Simulation summary

Q: What does sX-LDA give for a substitutional Al impurity at the Sn site in Mg9GaSn2 (P4/mmm) (1/8 substitution)?
A: The mean density of states in a window of roughly ±0.4 eV centred on E_F is 0.357 states/eV per atom.

Task: estimate the r2SCAN meta-GGA result for Ga3Fe5N (I4mm).
Answer: magnetic moment per atom 1.08 μB/atom

Q: What does DFT (PBEsol) give for PrCuSb2 (P4/nmm)?
A: The mean density of states in a window of roughly ±0.2 eV centred on E_F is 2.502 states/eV per atom, the spin polarisation in the vicinity of the Fermi level is 85.66 % and the largest atomic spin magnetic moment is 1.909 μB.

Task: estimate the DFT-LDA result for a (100)-oriented surface of Pd7AlGe2 (I4/mmm) (slab thickness = 6.0 Å) (remark: doubtful: it includes the strain energy of another functional's geometry).
Answer: surface energy γ 1.75 J m-2